PBEsol on HSE06 geometries predicts that interstitial N in wurtzite GaN (P63mc) (charge +2, spin 1/2, about C1 symmetry, nucleus: Ga with 4 N at 1.88 to 2.05 Å, 2.7 Å from the atom with the most spin) has a ⁶⁹Ga quadrupolar coupling constant C<sub>Q</sub> of 65.7 MHz and a N↑ − N↓ in the atom's Voronoi cell of 0.036 electrons.